Calculated properties

YNiZn2 (Cmcm, orthorhombic) | r2SCAN | Drude plasma frequency 5.46 eV | square root of the mean-square Fermi velocity 5.82 ×10⁵ m/s | ρλ 9.91 ×10⁻¹⁶ Ω m² | minimum plasma frequency 3.79 eV | ω_p,max 6.42 eV | ρλ along the most favorable axis 7.17 ×10⁻¹⁶ Ω m²